Simulation summary

r²SCAN+rVV10 gives a random alloy of Sc2Te1.5Se1.5 in Fddd a mixing energy of 22.4 meV/atom, an interaction parameter Ω of 0.149 eV per shared site, a theoretical density of 4.97 g/cm3 and a unit-cell volume increase over the Vegard value of 0.3 %.